Within PBEsol, hafnium diffusing interstitially in GaP (path: the lowest for long-range travel, charge +4) (remark: not checked against measurements) is found to have a migration energy barrier of 2.23 eV, an activation volume for migration (positive when the barrier increases with pressure) of 1.7 Å3, a dE_m/dε for in-plane biaxial strain, (001) plane (ε > 0 in tension) of -10 meV/%, a lower limit over orientations of the slope of hopping barrier versus tensile strain, uniaxial loading along [110] of -48 meV/% and a highest change in migration barrier per unit tensile strain over all orientations, uniaxial stress along [110] of 38 meV/%.
Within r2SCAN, diffusion of the Cu self-interstitial along the coincidence interface of Al-terminated θ-CuAl2(001) with N-terminated WC-type TaN(0001) (3:15 heterointerface supercell, azimuthal angle 15°, misfit strain of 0.1% and -3.7% accommodated in TaN) (remark: this method missed its lab check; an idealized interface) is found to have a ΔEm ([010]) of 1.26 eV, a ΔEm ([-100]) of 1.26 eV, a migration barrier along the easiest direction, referenced to bulk of 0.52 eV and a migration barrier in the easiest direction minus the bulk's, plus the segregation energy of -0.76 eV.
Within PBEsol, vacancy-mediated diffusion of substitutional P paired with a vacancy on the Ni sublattice along the Σ3 (111)[1-10] symmetric tilt boundary of CsCl-type NiAl (remark: not checked against measurements; a path might leave an antisite behind; a lower path may exist) is found to have a ΔEm ([1-10]) of 2.02 eV, a ΔEm ([11-2]) of 2.02 eV, a migration barrier along the easiest direction, referenced to bulk of 0.06 eV and a migration barrier in the easiest direction minus the bulk's, plus the segregation energy of -1.36 eV.
Within r2SCAN, diffusion of the pair of substitutional Sb and a vacancy on Si sites along the (103)[010] symmetric tilt grain boundary in C11b MoSi2 (remark: not checked against measurements) is found to have a ΔEm ([010]) of 1.76 eV, a ΔEm ([-301]) of 2.72 eV, a migration barrier along the easiest direction, referenced to bulk of 0.80 eV and a migration barrier in the easiest direction minus the bulk's, plus the segregation energy of -0.57 eV.
Hafnium diffusion by exchange with a vacancy in Al3Sc in Pm-3m (starting from Hf_Al + V_Al, lowest-energy pair with Hf moved to the Sc site) was studied in r2SCAN (remark: not checked against measurements; an upper bound; activation energies built on it missed their lab check), where its migration barrier in all three dimensions equals 1.45 eV and its highest saddle-point energy for solute jumps, relative to the most stable solute–vacancy pair equals 0.87 eV.
Within PBEsol on r²SCAN geometries, zinc diffusion by exchange with a vacancy in WC in P-6m2 (substituting for C, as a complex with a vacant C site) (remark: not checked against measurements; activation energies built on it missed their lab check) is found to have a migration energy in the (001) plane of 2.81 eV, an upper limit on the migration energy for diffusion in all three dimensions of 5.89 eV and a highest saddle-point energy for solute jumps, relative to the most stable solute–vacancy pair of 1.19 eV.
Cobalt diffusing interstitially in NiSi2 in Fm-3m was studied in PBEsol on r²SCAN geometries (remark: not checked against measurements), where its migration barrier in all three dimensions equals 2.81 eV, its solution energy at the highest saddle point, relative to bulk Co equals 2.73 eV, its E_int − E_min, with E_int for the true interstitial and E_min for the lowest-energy form, on a host site equals 0.46 eV and its interstitial migration energy Em along a path that never takes a substitutional site equals 5.69 eV.
Within optB86b-vdW on r²SCAN geometries, Mn migration by the interstitial mechanism in NbN in P-6m2 (remark: not checked against measurements) is found to have a migration barrier in all three dimensions of 2.82 eV and a solution energy at the highest saddle point, relative to bulk Mn of 9.44 eV.
Calcium diffusion by exchange with a vacancy in OsAl in Pm-3m (substituting for Al, as a complex with a vacant Al site) was studied in optB86b-vdW on r²SCAN geometries (remark: not checked against measurements; an upper bound; activation energies built on it missed their lab check), where its migration barrier in all three dimensions equals 4.12 eV and its highest saddle-point energy for solute jumps, relative to the most stable solute–vacancy pair equals 3.12 eV.
Within RPBE on r²SCAN geometries, molybdenum diffusion by exchange with a vacancy in HfC in Fm-3m (substituting for Hf, as a complex with a vacant Hf site) (remark: not checked against measurements; a lower path may be missing; activation energies built on it missed their lab check) is found to have a migration barrier in all three dimensions of 5.44 eV and a highest saddle-point energy for solute jumps, relative to the most stable solute–vacancy pair of 5.44 eV.
Within RPBE on r²SCAN geometries, manganese diffusing interstitially in Ta5N6 in P63/mcm (remark: not checked against measurements; a lower path may be missing; may be a little too low, as the path may rely on the cell's periodic images) is found to have a migration energy in the (001) plane of 3.61 eV, an upper limit on the migration energy for diffusion in all three dimensions of 6.07 eV and a solution energy at the highest saddle point, relative to bulk Mn of 5.77 eV.
Rhodium diffusing interstitially in Ni3Si in Pm-3m was studied in r2SCAN (remark: not checked against measurements), where its migration energy in the (010) plane equals 1.35 eV, its migration barrier in all three dimensions equals 1.48 eV and its solution energy at the highest saddle point, relative to bulk Rh equals 5.10 eV.
Within RPBE, diffusion of the interstitial F in bulk CsCl-type RhAl (remark: not checked against measurements) is found to have an activation energy for migration of 0.54 eV.
Ar migration by the interstitial mechanism in rhombohedral LaAlO3 in R-3c (path: the lowest for long-range travel, charge 0) was studied in HSE06 (remark: not checked against measurements), where its migration energy barrier equals 1.00 eV.
Chromium diffusion by exchange with a vacancy in TiB2 in P6/mmm (substituting for Ti, as a complex with a vacant Ti site) was studied in PBEsol on r²SCAN geometries (remark: not checked against measurements; activation energies built on it missed their lab check), where its migration energy in the (001) plane equals 5.95 eV, its upper limit on the migration energy for diffusion in all three dimensions equals 8.95 eV and its highest saddle-point energy for solute jumps, relative to the most stable solute–vacancy pair equals 5.54 eV.
diffusion of the pair of substitutional Cl and a vacancy on Co sites along the Σ11 (113)[1-10] symmetric tilt grain boundary in fluorite CoSi2 was studied in PBEsol (remark: not checked against measurements; a path might leave an antisite behind; a lower path may exist), where its ΔEm ([1-10]) equals 3.53 eV, its ΔEm ([33-2]) equals 3.83 eV, its migration barrier along the easiest direction, referenced to bulk equals 0.90 eV and its migration barrier in the easiest direction minus the bulk's, plus the segregation energy equals -1.25 eV.
Within RPBE, diffusion of the Ta vacancy along the (11-22) twin boundary in WC-type TaN (remark: not checked against measurements; the defect probably lies lower away from the boundary) is found to have a ΔEm ([1-100]) of 1.73 eV, a ΔEm ([11-2-3]) of 1.57 eV, a migration barrier along the easiest direction, referenced to bulk of -0.14 eV and a migration barrier in the easiest direction minus the bulk's, plus the segregation energy of -1.41 eV.
Within r2SCAN, titanium diffusion by exchange with a vacancy in Al in Fm-3m (substituting for Al, as a complex with a vacant Al site) (remark: not checked against measurements) is found to have a migration barrier in all three dimensions of 1.70 eV, a highest saddle-point energy for solute jumps, relative to the most stable solute–vacancy pair of 1.70 eV and a binding energy of the solute–vacancy pair (positive values mean binding) of 0.09 eV.
Within r2SCAN, diffusion of V_O along the (101) twin interface in monoclinic-phase HfO2 (charge state 0) (remark: this method missed its lab check; not relaxed in its magnetic state; a lower path may exist) is found to have a ΔEm ([010]) of 2.87 eV, a migration barrier along the easiest direction, referenced to bulk of 0.92 eV and a migration barrier in the easiest direction minus the bulk's, plus the segregation energy of 0.09 eV.
Within optB86b-vdW on r²SCAN geometries, palladium diffusion by exchange with a vacancy in ZrC in Fm-3m (substituting for Zr, as a complex with a vacant Zr site) (remark: not checked against measurements; a lower path may be missing; activation energies built on it missed their lab check) is found to have a migration barrier in all three dimensions of 4.59 eV and a highest saddle-point energy for solute jumps, relative to the most stable solute–vacancy pair of 4.36 eV.
Within optB86b-vdW on r²SCAN geometries, potassium diffusion by exchange with a vacancy in Nb in Im-3m (substituting for Nb, as a complex with a vacant Nb site) (remark: not checked against measurements) is found to have a migration barrier in all three dimensions of 1.38 eV, a highest saddle-point energy for solute jumps, relative to the most stable solute–vacancy pair of 1.38 eV and a binding energy of the solute–vacancy pair (positive values mean binding) of 1.48 eV.
Gold diffusing interstitially in Ti2AlC in P63/mmc was studied in RPBE on r²SCAN geometries (remark: not checked against measurements), where its migration energy in the (001) plane equals 0.25 eV, its upper limit on the migration energy for diffusion in all three dimensions equals 8.21 eV and its solution energy at the highest saddle point, relative to bulk Au equals 0.50 eV.
the Si vacancy on Si/Ti-terminated C54 TiSi2(100) (ideal cut, with a the shortest axis and c the longest) was studied in RPBE (remark: the same calculation in r2SCAN missed its lab check on pure metals' adatoms; its lowest form is Si vacancy plus Si on Ti's site plus Ti on Si's site; a lower path may exist; may depend on the cell's size; this ideal face wouldn't be stable in equilibrium), where its diffusion barrier Em perpendicular to [0-11] equals 1.37 eV and its TS energy across [0-11] relative to the unreconstructed defect equals 0.97 eV.
Within RPBE on r²SCAN geometries, iron diffusion by exchange with a vacancy in TaSi2 in P6222 (substituting for Ta, as a complex with a vacant Ta site) (remark: not checked against measurements; an upper bound; a lower path may be missing; activation energies built on it missed their lab check) is found to have a migration barrier Em (∥ [010]) of 5.15 eV, an upper limit on the migration energy for diffusion in all three dimensions of 5.33 eV and a highest saddle-point energy for solute jumps, relative to the most stable solute–vacancy pair of 3.75 eV.